Calculated properties

## gas-phase ion-pair formation e⁻ + TiF(NMe2) → TiF⁻ + NMe2⁺ (rearranged) + e⁻
r²SCAN-D4//ωB97X-D3(BJ) results
remark: not checked against measurements
thermochemical onset at 0 K: 8.75 eV

## gas-phase dissociative electron attachment e⁻ + Sn(Me-amd)2 → Sn(Me-amd)⁻ (rearranged) + Me-amd, Me-amd: N,N'-dimethylacetamidinato
ωB97M-V//ωB97X-D3(BJ) results
remark: not checked against measurements; a ground state's spin is unsure
thermochemical onset at 0 K: 3.06 eV

## gas-phase dissociative ionization e⁻ + Mo(NMe2)4 → Mo(NMe2)3 + NMe2⁺ (rearranged) + 2 e⁻
B2GP-PLYP-D3(BJ)//ωB97X-D3(BJ) results
remark: not checked against measurements
thermochemical onset at 0 K: 8.88 eV

## gas-phase dissociative ionization e⁻ + MgH(NEt2) → MgH⁺ + NEt2 + 2 e⁻
PBE0-D3(BJ)//ωB97X-D3(BJ) results
remark: not checked against measurements
thermochemical onset at 0 K: 9.92 eV

## the gas-phase ion-pair formation e⁻ + Te(NH2)(OtBu) → Te(NH2)⁻ + OtBu⁺ (rearranged) + e⁻
B2GP-PLYP-D3(BJ)//ωB97X-D3(BJ) results
remark: not checked against measurements
thermochemical onset at 0 K: 6.74 eV

## gas-phase ion-pair formation e⁻ + CoCp(CO)(OH2) → Co(CO)(OH2)⁺ + Cp⁻ + e⁻
r²SCAN-D4//ωB97X-D3(BJ) results
remark: not checked against measurements; a ground state's spin is unsure
thermochemical onset at 0 K: 7.68 eV

## gas-phase dissociative ionization e⁻ + Cu(nacnac)(OH2) → Cu(OH2) + nacnac⁺ (rearranged) + 2 e⁻, nacnac: N,N'-dimethyl-2,4-pentanediiminato
B2GP-PLYP-D3(BJ)//ωB97X-D3(BJ) results
remark: not checked against measurements
thermochemical onset at 0 K: 8.20 eV

## dissociative electron attachment channel of gaseous Sb(tBu)Cl2 that releases the tert-butyl anion and leaves neutral SbCl2
PBE0-D3(BJ)//ωB97X-D3(BJ) results
remark: not checked against measurements
thermochemical onset at 0 K: 2.38 eV

## gas-phase dissociative electron attachment e⁻ + MnCp(CO)(N2) → Mn(CO)(N2) + Cp⁻
B2GP-PLYP-D3(BJ)//ωB97X-D3(BJ) results
remark: not checked against measurements; a ground state's spin is unsure; spin-contaminated
thermochemical onset at 0 K: 1.57 eV

## the gas-phase dissociative electron attachment e⁻ + Zr(OMe)3(OSiMe3) → Zr(OMe)2(OSiMe3) + OCH3⁻
PBE0-D3(BJ)//ωB97X-D3(BJ) results
remark: not checked against measurements
thermochemical onset at 0 K: 3.32 eV

## gas-phase dissociative ionization e⁻ + AlMe2(Me-amd) → AlMe2⁺ + Me-amd + 2 e⁻, Me-amd: N,N'-dimethylacetamidinato
CCSD(T)//ωB97X-D3(BJ) results
remark: not checked against measurements
thermochemical onset at 0 K: 11.37 eV

## gas-phase dissociative electron attachment e⁻ + GeH(OMe)3 → Ge(OMe)3 + H⁻
CCSD(T)//ωB97X-D3(BJ) results
remark: not checked against measurements
thermochemical onset at 0 K: 2.85 eV

## gas-phase dissociative electron attachment e⁻ + WCl5(NEt2) → WCl4(NEt2)⁻ + Cl
PBE0-D3(BJ)//ωB97X-D3(BJ) results
remark: not checked against measurements
thermochemical onset at 0 K: -0.54 eV

## the gas-phase dissociative electron attachment e⁻ + GaCl2(iPr-amd) → GaCl2⁻ + iPr-amd, iPr-amd: N,N'-diisopropylacetamidinato
ωB97M-V//ωB97X-D3(BJ) results
remark: not checked against measurements
thermochemical onset at 0 K: 1.16 eV

## gas-phase DEA reaction BCl2(NiPr2) + e⁻ → BCl(NiPr2) + Cl⁻
PBE0-D3(BJ)//ωB97X-D3(BJ) results
remark: not checked against measurements
thermochemical onset at 0 K: 1.44 eV

## gas-phase dissociative ionization e⁻ + GaCl3(NCMe) → GaCl2(NCMe) + Cl⁺ + 2 e⁻, NCMe: acetonitrile
CCSD(T)//ωB97X-D3(BJ) results
remark: not checked against measurements
thermochemical onset at 0 K: 17.39 eV

## the gas-phase dissociative ionization e⁻ + W(CO)5(SMe2) → W(CO)4(SMe2) + CO⁺ + 2 e⁻
B2GP-PLYP-D3(BJ)//ωB97X-D3(BJ) results
remark: not checked against measurements
thermochemical onset at 0 K: 15.93 eV

## the gas-phase dissociative electron attachment e⁻ + Y(iPr-fmd)3 → Y(iPr-fmd)2 + iPr-fmd⁻, iPr-fmd: N,N'-diisopropylformamidinato
r²SCAN-D4//ωB97X-D3(BJ) results
remark: not checked against measurements
thermochemical onset at 0 K: 3.10 eV

## gas-phase dissociative electron attachment e⁻ + AsCl2(OiPr) → AsCl2 + OiPr⁻
r²SCAN-D4//ωB97X-D3(BJ) results
remark: not checked against measurements
thermochemical onset at 0 K: 1.40 eV

## the gas-phase dissociative ionization e⁻ + CoH(iPr-amd) → Co(iPr-amd)⁺ + H + 2 e⁻, iPr-amd: N,N'-diisopropylacetamidinato
ωB97M-V//ωB97X-D3(BJ) results
remark: not checked against measurements
thermochemical onset at 0 K: 8.95 eV

## gas-phase dissociative ionization e⁻ + AsMe2(NEtMe) → AsMe(NEtMe)⁺ + CH3 + 2 e⁻
PBE0-D3(BJ)//ωB97X-D3(BJ) results
remark: not checked against measurements
thermochemical onset at 0 K: 8.84 eV

## gas-phase ion-pair formation e⁻ + AsH(OiPr)2 → AsH(OiPr)⁻ + OiPr⁺ (rearranged) + e⁻
B2GP-PLYP-D3(BJ)//ωB97X-D3(BJ) results
remark: not checked against measurements
thermochemical onset at 0 K: 7.83 eV

## gas-phase dissociative ionization e⁻ + Ti(NMe2)3 → Ti(NMe2)2 + NMe2⁺ (rearranged) + 2 e⁻
PBE0-D3(BJ)//ωB97X-D3(BJ) results
remark: not checked against measurements
thermochemical onset at 0 K: 9.32 eV

## gas-phase dissociative ionization e⁻ + MgH(NMe2) → MgH + NMe2⁺ (rearranged) + 2 e⁻
B2GP-PLYP-D3(BJ)//ωB97X-D3(BJ) results
remark: not checked against measurements
thermochemical onset at 0 K: 8.66 eV